Simulation summary

compound, symmetry, case, theory, remark, Voronoi spin population of the atom [electrons]
Si, -, "Pt_Si–Al_Si, charge 0, spin 1/2, about C1 symmetry, nucleus: Si with 1 Pt at 2.34 Å and 3 Si at 2.34 to 2.39 Å, 4.02 Å from the atom with the most spin", DD-PBE0 on HSE06 geometries, -, 0.079
4H-SiC, P63mc, "Vac_Si–Mg_Si, 4H polytype, charge +1, spin 3/2, on the quasi-cubic site of Si and the quasi-cubic site of Si, about C1 symmetry, nucleus: Si with 4 C at 1.83 to 1.90 Å, 1.83 Å from the atom with the most spin", r2SCAN on HSE06 geometries, a state with opposed spins is lower; the ground state is unsure, 0.008